First-principles data

With MACE-MPA-0 (machine-learned potential), we obtain for triclinic NbZrW2C4 (space group P-1) a compression modulus of 352 GPa.
With MACE-MPA-0 (machine-learned potential), we obtain for Ta3W3Ti2 (space group Immm) a compression modulus of 200 GPa.